Simulation summary

Q: What does r2SCAN+rVV10 give for trigonal Ru4HfBa6CsO18 (P3m1)?
A: The E_f is -2.39 eV/atom.

Task: estimate the DFT-r2SCAN result for rhombohedral NbUC2 (R-3m).
Answer: E_f -0.55 eV/atom

Q: What does DFT-r2SCAN give for orthorhombic Sc3B5O12 (Pmna)?
A: The E_f is -3.10 eV/atom.

Q: What does DFT-HSE06 give for tetragonal Mn14AgS14I (I-4)?
A: The E_f is -1.12 eV/atom.

Task: estimate the DFT-r2SCAN result for hexagonal Pt2B (P63/mmc).
Answer: E_f -0.19 eV/atom

Task: estimate the DFT-r2SCAN result for Lu6Os7Ga16 (Fm-3m).
Answer: E_f -0.43 eV/atom

Task: estimate the r2SCAN+D4 result for triclinic tetraphosphorus decasulfide (P4S10) (P-1).
Answer: E_f -0.21 eV/atom
In the lab, it shows a formation enthalpy of -364 kJ/mol, or -0.269 eV/atom (298 K).

Q: What does DFT-HSE06 give for trigonal Ir2YO6 (P-31m)?
A: The E_f is -1.48 eV/atom.

Q: What does DFT-r2SCAN give for InGaS2 (C2/c)?
A: The E_f is -0.67 eV/atom.

Task: estimate the r2SCAN+rVV10 result for orthorhombic Ba2Ge3Si (Imm2).
Answer: E_f -0.56 eV/atom

Q: What does DFT-r2SCAN give for Hf3AlB4 (P-6m2)?
A: The E_f is -0.89 eV/atom.

Q: What does DFT-r2SCAN give for PdAlO4 (Cmmm)?
A: The E_f is -1.48 eV/atom.

Task: estimate the DFT-r2SCAN result for tetragonal Hg2Os2Zr3 (I4/mmm).
Answer: E_f -0.40 eV/atom

Q: What does DFT-r2SCAN give for rhombohedral ZrSnB2O6 (R-3)?
A: The E_f is -2.62 eV/atom.

Q: What does DFT-r2SCAN give for orthorhombic SnCu3 (Cmcm)?
A: The E_f is 0.03 eV/atom.
Experiment gives SnCu3 (phase not stated) a formation enthalpy of -30.1 kJ/mol, or -0.0781 eV/atom.

Task: estimate the DFT-r2SCAN result for BaCo2P2 (I4/mmm) (no spin).
Answer: E_f -0.84 eV/atom

Task: estimate the DFT-r2SCAN result for orthorhombic strontium monogermanide (SrGe) (Pnma).
Answer: E_f -0.71 eV/atom

Q: What does DFT-r2SCAN give for trigonal KGe2TaO7 (P-31c)?
A: The E_f is -2.29 eV/atom.

Task: estimate the r2SCAN+U result for triclinic TaCu16Gd7O32 (P1).
Answer: E_f -1.86 eV/atom

Task: estimate the DFT-r2SCAN result for NbSb3O8 (P-1).
Answer: E_f -1.89 eV/atom

Task: estimate the DFT-r2SCAN result for NaCa2LaFe2O6(TeO3) (P21).
Answer: E_f -2.33 eV/atom

Task: estimate the DFT-r2SCAN result for La3ThO6I (C2/m).
Answer: E_f -3.63 eV/atom

Task: estimate the DFT-r2SCAN result for Sc3Zr4N8 (C2/m).
Answer: E_f -1.94 eV/atom

Q: What does r2SCAN+rVV10 give for monoclinic GdAs23Te12Se24 (Cm)?
A: The E_f is -0.17 eV/atom.

Q: What does r2SCAN+rVV10 give for orthorhombic indium oxyfluoride (InOF) (Pbcm)?
A: The E_f is -2.32 eV/atom.

Task: estimate the DFT-r2SCAN result for tetragonal HfMgAs2 (I41/amd).
Answer: E_f -0.92 eV/atom

Task: estimate the r2SCAN+rVV10 result for rhombohedral In17GdGeSe8S9 (R3m).
Answer: E_f -0.56 eV/atom

Q: What does rev-vdW-DF2 give for PdXe35 (P-6m2)?
A: The E_f is -0.05 eV/atom.

Task: estimate the DFT-HSE06 result for Cs3NbS4 (Pnma).
Answer: E_f -1.41 eV/atom

Task: estimate the r2SCAN+rVV10 result for rhombohedral NbPb2Se2 (R3m).
Answer: E_f -0.64 eV/atom

Task: estimate the DFT-r2SCAN result for monoclinic ZnNi10V3 (C2/m).
Answer: E_f -0.20 eV/atom

Task: estimate the DFT-r2SCAN result for TlBiSi2O6 (C2/c).
Answer: E_f -2.21 eV/atom